Al on Si's site at the Si core of the Lomer edge dislocation in SiC in F-43m (Burgers vector 1/2⟨110⟩, line along ⟨110⟩, glide plane (001), core structure: 5/7 ring, one defect per 12.3 Å of line) was studied in r2SCAN (remark: the crystal between the cell's cores is strongly sheared), where its distance from Al to its nearest atom (at the core, charge -1) equals 2.00 Å, its Löwdin charge of Al (at the core, charge -1) equals 0.79 e, its distance of its best site from the core's centre (charge -1) equals 1.9 Å and its excess Voronoi volume of its best site in the clean core (charge -1) equals 14.5 %.